* HfFeRh2 (Fm-3m): r²SCAN average volume per atom 15.2 Å³/atom